a-SiO_x with x = 1.75 (simulation cell: Si<sub>40</sub>O<sub>70</sub>), one triplet O2 molecule, at one cell's bottleneck, in a ring of 7 Si and 6 O atoms, centred 2.34 Å from the nearest atom of the undisturbed glass, closest contact O to O 2.63 Å, at the transition state
functional: r2SCAN+rVV10
remark: the glass is a bond-switching model; the search can miss sites where the gas takes an electron or reacts
molecular Bader charge: -0.03 e
proportion of the isolated molecule's spin that remains localised on it: 0.98
intramolecular bond length: 1.225 angstrom
greatest distance moved by any atom of the glass: 0.23 angstrom
distortion energy of the glass matrix: 0.12 eV

GeSe<sub>2</sub> in non-crystalline form, one HF molecule, lowest-energy interstitial site of one cell, centre 3.02 Å from the nearest pristine host atom, shortest contact with the host H···Se 2.25 Å, static configuration
functional: r2SCAN+rVV10
remark: a learned potential made the glass
molecular Bader charge: -0.09 e
intramolecular bond length: 0.954 angstrom
greatest distance moved by any atom of the glass: 0.13 angstrom
distortion energy of the glass matrix: 0.03 eV

MgSiO<sub>3</sub> in non-crystalline form, one H2O molecule, lowest-energy interstitial site of one cell, centre 1.61 Å from the nearest pristine host atom, shortest contact with the host H···O 1.29 Å, static configuration
functional: r2SCAN+rVV10
remark: a learned potential made the glass; bonds of the glass change; for the intact gas, which may also react with the glass
molecular Bader charge: -0.07 e
max. bond length (molecule): 1.107 angstrom
greatest distance moved by any atom of the glass: 1.22 angstrom
distortion energy of the glass matrix: 0.85 eV
residual strain energy after gas removal: 0.10 eV

Y<sub>2</sub>Si<sub>2</sub>O<sub>7</sub> in non-crystalline form, one H2 molecule, at one cell's bottleneck, in a ring of 2 Y, 3 Si and 5 O atoms, centred 1.72 Å from the nearest atom of the undisturbed glass, closest contact H to O 2.18 Å, at the transition state
functional: r2SCAN+rVV10
remark: a learned potential made the glass
molecular Bader charge: -0.02 e
intramolecular bond length: 0.738 angstrom
greatest distance moved by any atom of the glass: 0.52 angstrom
distortion energy of the glass matrix: 0.38 eV

amorphous GeS2, one N2 molecule, at one cell's bottleneck, in a ring of 9 Ge and 9 S atoms, centred 2.42 Å from the nearest atom of the undisturbed glass, closest contact N to S 3.11 Å, at the transition state
functional: r2SCAN+rVV10
remark: a learned potential made the glass; the energy may include a settling of the glass
molecular Bader charge: -0.04 e
intramolecular bond length: 1.113 angstrom
greatest distance moved by any atom of the glass: 0.67 angstrom
distortion energy of the glass matrix: 0.24 eV